Simulation summary

Compound	Symmetry	Case	Theory	Remark	Result
Au-Ag-Al compound Au₄Ag₃Al	P4/mmm	-	rMS-RPBEl	doubtful: it includes the strain energy of another functional's geometry	ΔEf -0.18 eV/atom
Ba6Mg7	R-3m	neutral Ba vacancy (15-fold site), 26-atom cell	r2SCAN	-	density of states N(E) averaged over approximately EF ± 0.4 eV 0.985 states/eV per atom
Sc₄GaC₂Sb	P-6m2	(11-20) slab, 8.3 Å film	r2SCAN	-	surface formation energy 1.39 J m-2
Sr-Ir-In compound SrIrIn₄	Pmma	Zn dopant on an In site (Zn_In) (next to 2 Ir), 1 in 16	optB88-vdW	doubtful: it includes the strain energy of another functional's geometry	substitution energy -0.25 eV
LaYSc2O6	Pmn21	neutral La vacancy, 40-atom cell	PBEsol	-	computed widest gap in the density of states around EF 4.135 eV; computed electronic gap between occupied and empty levels 0.000 eV
alpha-Bi	-	substitutional As dopant (As_Bi), 1 in 32	r2SCAN+SOC	doubtful: it includes the strain energy of another functional's geometry	substitution energy 0.21 eV
NiAs-type SnCu	-	-	HSE06	-	density of states N(E) averaged over approximately EF ± 0.4 eV 0.287 states/eV per atom
Ta-W-Mo compound Ta₄W₅Mo	P4/mmm	-	EAM (force field)	-	single-crystal elastic constant C44 122.8 GPa; isotropic Poisson ratio (VRH) 0.309; longitudinal wave speed cL in a polycrystal 4.777 km/s; speed of sound (shear waves, polycrystal) 2.514 km/s; Debye temperature from elastic constants 328.2 K
francium palladium bromide (Fr₂PdBr₆)	Fm-3m	neutral Fr vacancy (V_Fr), 36-atom cell	SCAN+rVV10	doubtful	net magnetic moment of the simulation cell (spin only) 0.997 μ_B
Nb-Mo compound Nb₃Mo₅	Im-3m	-	HISS	-	density of states N(E) averaged over approximately EF ± 0.4 eV 0.480 states/eV per atom
ZrNbAlC	P-3m1	Ge substituting for Al, 1 in 8	TM	-	density of states N(E) averaged over approximately EF ± 0.4 eV 0.376 states/eV per atom
Mg₅STe₂Se₂	Cm	-	r2SCAN	-	hole effective mass mh* harmonically averaged over directions 0.644 mₑ; E_mix (ref. Mg₅SSe₄ and Mg₅STe₄, both Imm2) 10.82 meV/atom
Au-Ag compound AuAg₃	Pnma	Ga dopant on an Au site (Ga_Au), 1 in 8	HSE12	-	density of states N(E) averaged over approximately EF ± 0.4 eV 0.225 states/eV per atom
Cu3N	Pm-3m	As substituting for Cu, 4.17% As	PBEsol	-	computed electronic gap between occupied and empty levels 0.000 eV
HfTiSn	P-62m	-	HSE06	-	computed band gap 0.00 eV
yttrium gallium iodide (YGaI₄)	C2/m	sheet, 2 layers	TASK	-	valence band maximum below the vacuum level 5.44 eV
Ta2WMo2S10	Cm	sheet, 2 layers	r2SCAN+D3(BJ)	-	E_vac − EF 6.00 eV
barium cobalt oxide (Ba₅Co₅O₁₄)	P-3m1	S dopant on an O site (S_O) (site 1 of 3), 1 in 14	LDA+U	-	net magnetic moment of the simulation cell (spin only) 11 μ_B; highest spin magnetic moment among all atomic sites 2.958 μ_B
double perovskite LiLa₂NbO₆	-	(010) slab, 5.8 Å film	r2SCAN	-	EA 1.48 eV
Hf2Mn3Ga	R-3m	neutral Mn-on-Ga antisite, 24-atom cell	PBEsol	-	density of states N(E) averaged over approximately EF ± 0.4 eV 1.109 states/eV per atom; near-EF spin polarization 0.88 %; highest spin magnetic moment among all atomic sites 0.890 μ_B
tin silicide (SnSi₁₅)	P3m1	-	r2SCAN+SOC	-	density of states N(E) averaged over approximately EF ± 0.4 eV 0.058 states/eV per atom
Na3GaF6	R-3	Zn substituting for Ga, 1 in 4	r2SCAN	-	unit-cell edge length a 5.636 angstrom; c-axis lattice parameter 13.65 angstrom; average distance from the impurity site to the 6 nearest atoms 1.933 angstrom; volume change per atom 0.381 %
iridium cobalt lead oxide (IrCoPbO₆)	P312	neutral Co self-interstitial (Coᵢ), 27-atom cell	r2SCAN+rVV10	doubtful: the cells may be in different spin or electronic states, so their differences needn't come from the stated change	density of states N(E) averaged over approximately EF ± 0.4 eV 0.341 states/eV per atom
GaB₂P₂Sb	P3m1	(11-20) slab, 5.4 Å film	HSEsol	-	computed band gap 0.00 eV
Ag₄Cd₂Ge₂SeSTe₆	Pm	-	PBEsol	-	ΔEf -0.14 eV/atom
platinum telluride (Pt₃Te₈)	R-3	(0001) slab, 3.6 Å film	r2SCAN+SOC	-	valence band maximum below the vacuum level 4.07 eV
Cr-Fe-Ir compound CrFe₄Ir	F-43m	Pt dopant on an Ir site (Pt_Ir), 1 in 4	SCAN+rVV10	-	density of states N(E) averaged over approximately EF ± 0.4 eV 0.854 states/eV per atom; near-EF spin polarization 18.63 %; net magnetic moment of the simulation cell (spin only) 60.99 μ_B; highest spin magnetic moment among all atomic sites 3.248 μ_B
La-Ti-Pd compound La₃TiPd₁₂	P4/mmm	Hf dopant on a La site (Hf_La) (site 1 of 2), 1 in 6	WC	doubtful: it includes the strain energy of another functional's geometry	substitution energy -0.45 eV
Sc-Zr-Au compound ScZr₂Au₆	C2/m	-	r2SCAN+SOC	-	density of states N(E) averaged over approximately EF ± 0.4 eV 0.401 states/eV per atom
IrO2	Pa-3	Se substituting for Ir, 25% Se	r2SCAN+rVV10	-	density of states N(E) averaged over approximately EF ± 0.4 eV 0.515 states/eV per atom
Ca2RhIn3	P63/mmc	neutral Rh vacancy, 36-atom cell, from the pure elements	r2SCAN+SOC	doubtful: it includes the strain energy of another functional's geometry	formation enthalpy 2.00 eV
copper molybdenum selenide (Cu₂MoSe₄)	I-42m	sheet, 1 layer	rVV10	-	hole effective mass mh* harmonically averaged over directions 0.456 mₑ